LaCoNiGa₅ (space group C2/m) | SevenNet-0 (machine-learned potential) | volume 17 Å³ per atom
GdPd2Si2 (space group I4/mmm) | PBEsol | lattice constant a 4.110 Å | lattice constant c 9.936 Å | density 8.434 g/cm³ | mean distance to the nearest neighbour 2.534 Å | shortest distance from Pd to its first shell of neighbours 2.443 Å | longest distance from Pd to its first shell of neighbours 2.443 Å
Cd₂Hg₅S₄Se₃ (space group R3m) | Stillinger-Weber (force field) | volume 26 Å³ per atom
SrAgSn (space group P-62m) | PBEsol | lowest optical phonon at the zone centre (negative if imaginary) 62.53 cm⁻¹